Within PBEsol, cubic BaFeO3 [Pm-3m] (+0.5% biaxial strain in the (001) plane) is found to have a density of electronic states g(E) within roughly 0.2 eV on either side of the Fermi level of 0.216 states/eV per atom, a spin polarisation in the vicinity of the Fermi level of -14.99 %, a highest spin moment of any atom of 2.735 Bohr magnetons, a strain energy E_s of 0.542 meV/atom and an average in-plane stress (tensile positive) of 1.372 GPa.